DFT results

[r2SCAN] Y2Rh5Al2Sn (space group P4/mbm): average volume of yttrium atoms by Bader partitioning = 14.3 Å^3, average volume of rhodium atoms by Bader partitioning = 22.2 Å^3, average volume of aluminum atoms by Bader partitioning = 6.0 Å^3, average volume of tin atoms by Bader partitioning = 18.4 Å^3
[r2SCAN] Tl3Cu3V2S8 (space group C2): average volume of thallium atoms by Bader partitioning = 31.6 Å^3, average volume of copper atoms by Bader partitioning = 13.2 Å^3, average volume of vanadium atoms by Bader partitioning = 9.3 Å^3, average volume of sulfur atoms by Bader partitioning = 27.8 Å^3
[r2SCAN] Lu2FeGa8 (space group P4/mmm): average volume of lutetium atoms by Bader partitioning = 14.4 Å^3, average volume of iron atoms by Bader partitioning = 13.4 Å^3, average volume of gallium atoms by Bader partitioning = 18.4 Å^3
[r²SCAN+rVV10] triclinic (NH₄)₂(N₂H₆)(SO₄)₂ (space group P1̄): average volume of nitrogen atoms by Bader partitioning = 13.2 Å^3, average volume of hydrogen atoms by Bader partitioning = 2.2 Å^3, average volume of sulfur atoms by Bader partitioning = 3.6 Å^3, average volume of oxygen atoms by Bader partitioning = 16.2 Å^3